Computed values

At the DFT (PBEsol) level, InO₂Sb in R3̄m, no. 166 (remark: doubtful) shows a mean density of states in a window of roughly ±0.4 eV centred on EF of 0.174 states/eV per atom.
According to DFT (PBEsol), P substituting for As in AsFe₂Ni in I4/mmm, no. 139 (1 of 9 replaced) has a mean density of states in a window of roughly ±0.4 eV centred on EF of 0.891 states/eV per atom, a spin polarization near EF of -39.16 %, a total spin moment per cell of 45.11 μB and a maximum atom-resolved spin moment of 2.334 μB.
At the vdW-DF-C09 level, Ga substituting for Pb (site 2 of 2) in IrLiO₆Pb₂ in R3, no. 146 (1 of 8 replaced) shows a mean density of states in a window of roughly ±0.4 eV centred on EF of 0.382 states/eV per atom.
At the HSE03 level, In substituting for Sn (next to 6 S) in NbSn2S5Se in P1 (1 in 8) shows a mean density of states in a window of roughly ±0.4 eV centred on EF of 0.167 states/eV per atom.